Formula, Space group, Method, E_form [eV atom⁻¹]
CdAlAsSe, "R3m, rhombohedral", DFT (r2SCAN), -0.68
U8AlSb8Te7, I4mm, r²SCAN+rVV10, -0.77
Li2Sr2Nb3O10, "I4/mmm, tetragonal", r²SCAN+rVV10, -3.03
CrBe16Sn7Ge8As32, "P-4, tetragonal", DFT (r2SCAN), -0.22